At the DLPNO-CCSD(T)/CBS//B3LYP-D4 plus ωB97M-V/SMD solvation level, the reaction of HF with In(OH)2(AsH2)(H2O) in water to give AsH3 and InF(OH)2(H2O) (in pure water, 1 M undissociated molecules, continuum solvation only) (remark: checked against only a few measurements; the continuum hydrates HF too weakly) shows a change in Gibbs energy on reaction at 25 °C of 0.4 kJ/mol.
At the LC-ωPBE-D3(BJ)/SMD//B3LYP-D4 level, the reaction of Si(OH)(NH2)(SiH3)2 with H2O2 in water to give Si(OH)(NH2)(SiH3)(OSiH3) and H2O (in pure water, 1 M undissociated molecules, continuum solvation only) (remark: checked against only a few measurements) shows a change in Gibbs energy on reaction at 25 °C of -527.5 kJ/mol.
At the ωB97M-V/SMD//B3LYP-D4 level, the reaction of H2O2 with Ge(SiH3)3(OSiH3) in water to give H2O and Ge(SiH3)2(OSiH3)2 (in pure water, 1 M undissociated molecules, continuum solvation only) (remark: checked against only a few measurements) shows a change in Gibbs energy on reaction at 25 °C of -439.0 kJ/mol and a Δ_rE (electronic) of -455.2 kJ/mol.
According to ωB97M-V/SMD//B3LYP-D4, the reaction of CH3C(O)OOH with SiHF2(SiH3) in water to give CH3COOH and SiF2(OH)(SiH3) (in pure water, 1 M undissociated molecules, continuum solvation only) (remark: checked against only a few measurements) has a change in Gibbs energy on reaction at 25 °C of -458.3 kJ/mol and a Δ_rE (electronic) of -465.2 kJ/mol.